Simulation summary

low-density a-InGaZnO4 model with ρ = 5.24 g·cm⁻³, O atom (neighbours Ga at 1.85 Å (which has 4 O), In at 2.07 Å (5 O), Zn at 2.07 Å (5 O)), pristine, quenched model 2
functional: r²SCAN
remark: not checked against measurements; a learned potential made the glass
initial-state contribution to the O 1s binding energy shift from the average over O atoms in the defect-free film: -0.28 eV